[r²SCAN] amorphous 2:1:1 indium-gallium-zinc oxide, O atom (bonded to 3 In and 1 Ga; 2.51 Å from the defect) at an O vacancy (charge +2; the missing O was bonded to 1 In, 2 Ga and 1 Zn; nearest metals In at 1.9 Å, Ga at 2.2 Å, Zn at 2.2 Å, Ga at 2.3 Å and Zn at 2.9 Å) (remark: such values missed their lab check; a learned potential made the glass): ¹⁷O C_Q = 4.55 MHz, EFG tensor asymmetry = 0.36
[LAK on r²SCAN geometries] amorphous In-Ga-Zn oxide (In:Ga:Zn = 3:1:1), O atom (bonded to 2 In and 2 Zn; 3.75 Å from the defect) at an O vacancy (charge +2; the missing O was bonded to 2 In, 1 Ga and 1 Zn; nearest metals Zn at 2.3 Å, In at 2.5 Å, In at 2.7 Å, Ga at 2.9 Å and In at 3.1 Å) (remark: such values missed their lab check; a learned potential made the glass): ¹⁷O C_Q = 2.74 MHz
[HSE06 on r²SCAN geometries] a-In-Ga-O (cation ratio In:Ga = 1:5), O atom (bonded to 3 In and 1 Ga; to 2 In and 1 Ga without the defect; 2.82 Å from the defect) at interstitial H (charge -1; as a hydroxyl; nearest metals Ga at 2.2 Å, In at 2.6 Å, Ga at 2.8 Å, Ga at 2.8 Å and Ga at 3.1 Å) (remark: such values missed their lab check; a learned potential made the glass; metals trap two of the electrons, and in HSE06 such forms are almost never as stable as charge +1; includes a lasting rearrangement of the glass; the sign means little, as η is near 1): ¹⁷O C_Q = -2.68 MHz
[HSE06 on r²SCAN geometries] amorphous 10:1:1 indium-gallium-zinc oxide, O atom (bonded to 2 In and 1 Zn; 3.19 Å from the defect) at an O vacancy (charge +2; the missing O was bonded to 2 In and 1 Zn; nearest metals Zn at 2.2 Å, In at 2.3 Å, In at 2.9 Å, Ga at 3.0 Å and In at 3.6 Å) (remark: such values missed their lab check; a learned potential made the glass): ¹⁷O C_Q = 5.87 MHz
[HSE06 on r²SCAN geometries] amorphous In-Ga oxide (In:Ga = 2:1), O atom (bonded to 4 In; 3.00 Å from the defect) at interstitial H (charge -1; as H on metal; nearest metals Ga at 1.5 Å, In at 2.5 Å, Ga at 2.6 Å, Ga at 3.1 Å and In at 3.4 Å) (remark: such values missed their lab check; a learned potential made the glass; usually not the lowest form at this charge; includes a lasting rearrangement of the glass): ¹⁷O C_Q = 3.33 MHz
[r²SCAN] amorphous 2:3:1 indium-gallium-zinc oxide, O atom (of a hydroxyl; neighbours Ga at 2.02 Å (which has 5 O), Ga at 2.04 Å (6 O), Ga at 2.23 Å (5 O); H at 0.969 Å; 0.97 Å from the defect) at interstitial H (charge -1; as a hydroxyl; nearest metals Ga at 2.4 Å, Ga at 2.5 Å, In at 2.6 Å, Ga at 2.7 Å and In at 2.9 Å) (remark: such values missed their lab check; a learned potential made the glass; it may ionize in a larger cell; metals trap two of the electrons, and in HSE06 such forms are almost never as stable as charge +1; the sign means little, as η is near 1): ¹⁷O C_Q = -6.69 MHz, EFG tensor asymmetry = 0.90
[r²SCAN with semicore states] amorphous 1:4:1 indium-gallium-zinc oxide, O atom (bonded to 1 In and 3 Ga at 1.87 to 2.60 Å), defect-free, quenched sample 4 (remark: such values missed their lab check; a learned potential made the glass): ¹⁷O C_Q = 2.95 MHz
[LAK on r²SCAN geometries] amorphous 2:1:3 indium-gallium-zinc oxide, O atom (bonded to 1 In and 3 Zn; 2.87 Å from the defect) at an O vacancy holding two H (charge 0; as two H on metals; the missing O was bonded to 4 In; nearest metals In at 2.2 Å, In at 2.3 Å, In at 2.4 Å, In at 2.8 Å and Zn at 3.0 Å) (remark: such values missed their lab check; a learned potential made the glass): ¹⁷O C_Q = -2.54 MHz